Simulation summary

r²SCAN run on La4CrOS6 [Cm] finished: hole effective mass m_h* at 18° from [001] = 1.6 m_e, b-axis hole mass m_h,b = 2.0 m_e, hole eff. mass (18° from bc-plane normal) = 9.1 m_e
r2SCAN+rVV10 run on HfSnO3 [R-3, #148] finished: ab-plane hole mass = 0.51 m_e, effective hole mass along the crystallographic c axis = 0.75 m_e
r²SCAN run on NaSbP2S6 [P2_1, #4] finished: hole effective mass at 3° from [10−1] = 1.4 m_e, hole effective mass at 24° from [101] = 2.8 m_e, b-axis hole mass m_h,b = 3.4 m_e
r²SCAN run on Sr2TiSnO6 [C2/m, #12] finished: b-axis hole mass m_h,b = 1.2 m_e, effective hole mass along the crystallographic c axis = 1.3 m_e, effective mass of holes normal to the (100) plane = 12 m_e
r2SCAN+rVV10 run on C24H42Br2N2S2Si2 [P-1, #2] finished: effective hole mass at 16 degrees from the direction perpendicular to the a–c plane = 23 m_e, hole mass 12° off the a-axis = 34 m_e
r2SCAN+rVV10 run on LiTlSm2S4 [Cmcm, #63] finished: a-axis hole mass m_h,a = 0.53 m_e, b-axis hole mass m_h,b = 1.0 m_e, effective hole mass along the crystallographic c axis = 2.6 m_e
r2SCAN+U run on SrNiRuO6 [C2, #5] finished: hole mass 4° off the a-axis = 2.4 m_e, b-axis hole mass m_h,b = 4.7 m_e, m_h* (4° from c*) = 9.2 m_e
r²SCAN run on chalcopyrite BeSnP2 finished: ab-plane hole mass = 0.34 m_e, effective hole mass along the crystallographic c axis = 0.41 m_e
r²SCAN run on LiPbNpO5 [C2/c, #15] finished: hole effective mass at 5° from [10−1] = 1.5 m_e, b-axis hole mass m_h,b = 6.8 m_e, hole effective mass at 3° from [101] = 7.2 m_e
r²SCAN run on BaZrN2 [I-42d, #122] finished: ab-plane hole mass = 0.81 m_e, effective hole mass along the crystallographic c axis = 1.8 m_e
r2SCAN+U run on CrZrSbO6 [P4_2nm, #102] finished: ab-plane hole mass = 12 m_e, effective hole mass along the crystallographic c axis = 47 m_e
r²SCAN run on Na8P2S [C2/m, #12] finished: b-axis hole mass m_h,b = 0.39 m_e, effective hole mass along the crystallographic c axis = 3.8 m_e, effective mass of holes normal to the (100) plane = 9.5 m_e